CrPSe3 (P2_1/m) by r2SCAN+rVV10 -> onset of opposite-spin states below the top of the valence band 0.25 eV, opposite-spin CBM relative to the overall CBM 0.37 eV
K2BaPuF8 (I-4m2) by r2SCAN+U -> onset of opposite-spin states below the top of the valence band 1.25 eV, opposite-spin CBM relative to the overall CBM 1.00 eV
UNpO4 (R-3m) by r2SCAN+U -> onset of opposite-spin states below the top of the valence band 2.46 eV, opposite-spin CBM relative to the overall CBM 0.88 eV
Na14Fe2O9 (P-1) by r2SCAN+U -> onset of opposite-spin states below the top of the valence band 1.39 eV, opposite-spin CBM relative to the overall CBM 0.17 eV
potassium lead hexanitronickelate(II) (K2PbNi(NO2)6) (Fm-3) by r2SCAN+U -> onset of opposite-spin states below the top of the valence band 0.61 eV, opposite-spin CBM relative to the overall CBM 0.08 eV
Ag5CuF8 (I-4) by r2SCAN+U -> onset of opposite-spin states below the top of the valence band 0.29 eV, opposite-spin CBM relative to the overall CBM 0.92 eV
MnPa6Cl15 (Fmm2) by r2SCAN+U+rVV10 -> onset of opposite-spin states below the top of the valence band 0.27 eV, opposite-spin CBM relative to the overall CBM 0.24 eV
Ti7Br16 (P21/c) by r2SCAN+U+rVV10 -> onset of opposite-spin states below the top of the valence band 0.20 eV, opposite-spin CBM relative to the overall CBM 1.16 eV
Tl2PuO2Cl4 (C2/m) by r2SCAN+U -> onset of opposite-spin states below the top of the valence band 0.04 eV, opposite-spin CBM relative to the overall CBM 0.30 eV
Fe3O2F4 (C2) by r2SCAN+U -> onset of opposite-spin states below the top of the valence band 1.21 eV, opposite-spin CBM relative to the overall CBM 0.17 eV
Ba2YCr2F11 (P3_2) by r2SCAN+U -> onset of opposite-spin states below the top of the valence band 3.91 eV, opposite-spin CBM relative to the overall CBM 1.11 eV
V4O3F9 (P1) by r2SCAN+U -> onset of opposite-spin states below the top of the valence band 2.47 eV, opposite-spin CBM relative to the overall CBM 0.75 eV
C4H12CoO9 (Cc) by r2SCAN+U+rVV10 -> onset of opposite-spin states below the top of the valence band 0.27 eV, opposite-spin CBM relative to the overall CBM 0.03 eV
TlBe2PuF8 (P-1) by r2SCAN+U -> onset of opposite-spin states below the top of the valence band 2.03 eV, opposite-spin CBM relative to the overall CBM 1.47 eV
Tl3Mn2VF9 (P-3m1) by r2SCAN+U -> onset of opposite-spin states below the top of the valence band 2.15 eV, opposite-spin CBM relative to the overall CBM 0.06 eV
K2Am2Ti3O10 (Fmm2) by DFT-r2SCAN -> onset of opposite-spin states below the top of the valence band 1.47 eV, opposite-spin CBM relative to the overall CBM 1.12 eV
americium trichloride (AmCl3) (P6_3/m) by DFT-r2SCAN -> onset of opposite-spin states below the top of the valence band 0.91 eV, opposite-spin CBM relative to the overall CBM 2.60 eV
Rb2HgU3Se8 (P1) by r2SCAN+rVV10 -> onset of opposite-spin states below the top of the valence band 0.47 eV, opposite-spin CBM relative to the overall CBM 0.26 eV
Fe2AuCl6 (C2) by r2SCAN+U+rVV10 -> onset of opposite-spin states below the top of the valence band 0.09 eV, opposite-spin CBM relative to the overall CBM 1.64 eV
potassium tetrafluoromanganate(III) (KMnF4) (P2_1/c) by r2SCAN+U -> onset of opposite-spin states below the top of the valence band 2.32 eV, opposite-spin CBM relative to the overall CBM 1.79 eV
Nd2Co(SO4)2(TeO3)2 (P-1) by r2SCAN+U -> onset of opposite-spin states below the top of the valence band 0.09 eV, opposite-spin CBM relative to the overall CBM 0.41 eV
RbCaCeBr6 (P-31c) by r2SCAN+U -> onset of opposite-spin states below the top of the valence band 1.51 eV, opposite-spin CBM relative to the overall CBM 0.86 eV
Rb2MoOF5 (I4mm) by r2SCAN+U -> onset of opposite-spin states below the top of the valence band 2.46 eV, opposite-spin CBM relative to the overall CBM 0.59 eV
SrMnF6 (R-3m) by r2SCAN+U -> onset of opposite-spin states below the top of the valence band 0.06 eV, opposite-spin CBM relative to the overall CBM 0.68 eV